DFT results

When C4H6N6O in Cc, no. 9 is calculated with r2SCAN+rVV10, the hole eff. mass (a direction) is 2.1 mₑ and the effective hole mass parallel to b is 2.4 mₑ.

We ran r2SCAN+rVV10 on Nd2BaS4 in Pnma, no. 62 and found that its 44 component of the elastic stiffness tensor in Voigt notation is 41.9 GPa, its 55 component of the elastic stiffness tensor in Voigt notation is 24.8 GPa and its 66 component of the elastic stiffness tensor in Voigt notation is 35.8 GPa.